Simulation summary

Compound	System	Method	Remark	Result
decomposition of surface-bound OBO to surface-bound BO and oxygen adatom on Ru(10-15)	-	r2SCAN+rVV10//rev-vdW-DF2	not checked against measurements	reaction energy for separately adsorbed reactants and products -0.25 eV
the reaction Al(CH3CH(CH2)CH3)(CH2CHCH2)* → Al(CH2CHCH2)* + CH3CH(CH2)CH3* on Al/Ir-terminated IrAl(110)	-	r2SCAN+rVV10//rev-vdW-DF2	this method puts whole depositions too far uphill	reaction energy for separately adsorbed reactants and products 0.35 eV
CH* → C* + H* on O-precovered Mo(110) (10.7 O atoms/nm²)	1.12 nm² cell	r2SCAN+rVV10//rev-vdW-DF2	not checked against measurements; the layer rearranges into a lower form than its reference; the layer has a lower arrangement that the search missed	reaction energy for separately adsorbed reactants and products -0.14 eV
amorphous Si3N4 slab bearing 4.3 NH2 and 4.3 NH per square nanometer of surface	etch step (*N)3Si(NH2) + HF(g) → (*N)3SiF + NH3(g) (HF replacing NH2), at the Si that starts bonded to N at 1.72, N at 1.75, N at 1.77 and N at 1.77 Å, whose 1.72 Å bond breaks, 1.16 nm² cell	RPBE//r2SCAN+rVV10	not checked against measurements; its edge-sharing tetrahedra may be unusually reactive; one patch of a glass that a learned potential made; one site of one small amorphous model; the surface is metastable, as it has a lower form	energy of reaction for infinitely separated reactants and products -1.18 eV; reaction energy before product desorption (relative to isolated reactants) -1.25 eV; desorption energy E_des of the volatile product 0.07 eV
mono-F-terminated Si(100)-(2×1) (one F bonded to each dimer atom)	etch step (*Si)GeF3 + *Si-F → *Si + *Si + GeF4(g) (GeF4 leaving, with a neighbour's F; once the site has reacted with 2 F2; Ge in place of the reacting Si atom), 1.18 nm² cell	RPBE//r2SCAN+rVV10	r2SCAN+rVV10 missed its lab check on desorption	ΔE_rxn including desorption of the products 0.96 eV; desorption energy of the product molecule -0.30 eV
a-HfO2 with an OH site density of 6.7 sites/nm²	reaction O-H* + Ru(dmbd)(CO)3 → O-Ru(CO)3(dmbd·H)* (Ru(dmbd)(CO)3 = tricarbonyl(2,3-dimethylbutadiene)ruthenium), 1.19 nm² cell	optB88-vdW//r2SCAN+rVV10	not checked against measurements; one patch of a glass that a learned potential made	ΔEr for forming the adsorbed products from the non-interacting reactants, with the surface annealed -0.19 eV
a-SiO2 with an OH site density of 4.1 sites/nm²	reaction C4H12NOSi* + H* → C4H13NOSi at a full inhibitor layer of bis(dimethylamino)dimethylsilane (bound by SiMe2(NMe2)2 + H* → SiC4H12N* + C2H7N; 2.1 per nm²), 1.45 nm² cell	HSE06-D3(BJ)//r2SCAN+rVV10	r2SCAN+rVV10 missed its lab check on layers' densities and losses; one patch of a glass that a learned potential made; the slab has a lower form	reaction energy after desorption of the gaseous product 2.44 eV
decomposition of surface-bound IrO2 to surface-bound IrO and oxygen adatom on Ir(111)	-	RPBE//rev-vdW-DF2	this method puts whole depositions too far uphill	reaction energy for separately adsorbed reactants and products -0.32 eV
loss of one F atom from adsorbed AlCl2F to the surface, forming AlCl2* and F*, on Al-terminated Al3Ti(110)	-	RPBE//rev-vdW-DF2	this method puts whole depositions too far uphill	reaction energy for separately adsorbed reactants and products 0.40 eV
Pt (111), bare	reaction Hf(NMe2)4 → Hf(NMe2)3* + NMe2* (Hf(NMe2)4 = tetrakis(dimethylamido)hafnium) at a full inhibitor layer of acetylacetone (enol) (bound by Hacac → C5H7O2* + ½ H2; 2.4 per nm²), 1.67 nm² cell	optB88-vdW//r2SCAN+rVV10	not checked against measurements; other bonds change too; the inhibitors move aside, over an unknown barrier	adsorbed-product state energy with respect to the isolated reactants -0.38 eV
formation of Ta(NH)Cl2* and CH4* from Ta(CH3)(NH)Cl2* and H* on the nitrogen-terminated (10-11) facet of ε-TaN	-	optB88-vdW//rev-vdW-DF2	this method puts whole depositions too far uphill	reaction energy for separately adsorbed reactants and products 0.29 eV
decomposition of surface-bound H2O2 to surface-bound OOH and hydrogen adatom on Rh(111)	-	r2SCAN+rVV10//rev-vdW-DF2	not checked against measurements; a bond is so stretched that an adsorbate may be little more than its pieces; the slab's lower magnetic state isn't used	reaction energy for separately adsorbed reactants and products -0.25 eV
decomposition of surface-bound CHCHCH2O to surface-bound CCHCH2O and hydrogen adatom on Co(0001)	-	r2SCAN+rVV10//rev-vdW-DF2	not checked against measurements	reaction energy for separately adsorbed reactants and products -0.37 eV
dissociation step *CH2C(CH)O → *CHCO + *CH2 on the (111) facet of Cu	-	RPBE//rev-vdW-DF2	not checked against measurements	reaction energy for separately adsorbed reactants and products 0.17 eV
Ag(111) with 0.9 Br per nm² on its terrace	etch step *Ag + *Br → AgBr(g) (the Ag is an adatom, and takes Br from the terrace), 1.15 nm² cell	RPBE//r2SCAN+rVV10	not checked against measurements	ΔE_rxn including desorption of the products 1.11 eV; reaction energy with the adsorbed products as the final state 0.01 eV; desorption energy of the product molecule 1.10 eV
otherwise bare GaN(11-20)	reaction C2H5* + H* → C2H6(g) (recombinative desorption) at two bonded surface atoms (Ga-C2H5 and N-H), 1.14 nm² cell	HSE06-D3(BJ)//r2SCAN+rVV10	not checked against measurements	overall reaction energy, products separated 1.02 eV; ΔE(ads. products), pre-desorption reaction energy 0.60 eV; desorption energy E_des (gaseous product) 0.42 eV
surface step SiH4* + Br* ⟶ SiH3* + HBr* on tetragonal MoSi2(112) terminated by Si	-	r2SCAN+rVV10//rev-vdW-DF2	not checked against measurements	reaction energy for separately adsorbed reactants and products 0.73 eV
amorphous phase of Al2O3	reaction Al-O + H2S → Al-SH + H-O of one molecule with one Al-O bond, at one 1.88 Å bond picked for a low transition state and for a low product, with the attacked Al bonded to 5 O, and the leaving O to 3 Al at angles of 94° and 131° to the bond	rev-vdW-DF2 on r2SCAN+rVV10 geometries	the same calculation in r2SCAN+rVV10 missed its lab check on reaction energies; a learned potential made the glass; other bonds change too; the search is unsure in glasses with a metal; the attacked bond doesn't fully break	energy of reaction from the separated gas molecule and glass, negative when energetically favored 0.32 eV
dissociation of adsorbed Al(C2H5)Cl2 into adsorbed Al(C2H5)Cl and an adsorbed Cl atom on Al-terminated γ-TiAl(110)	-	RPBE//rev-vdW-DF2	this method puts whole depositions too far uphill	reaction energy for separately adsorbed reactants and products 0.17 eV
loss of hydrogen to the surface, cyclo[C(CH2CH3)(SiH)CHCHCHCH]* → cyclo[C(CH2CH3)(Si)CHCHCHCH]* + H*, on Ru/Si-terminated CsCl-type RuSi(110)	-	r2SCAN+rVV10//rev-vdW-DF2	not checked against measurements	reaction energy for separately adsorbed reactants and products 0.34 eV
decomposition of surface-bound HCOO to surface-bound CO2 and hydrogen adatom on W(110)	-	rev-vdW-DF2	not checked against measurements	reaction energy for separately adsorbed reactants and products -0.17 eV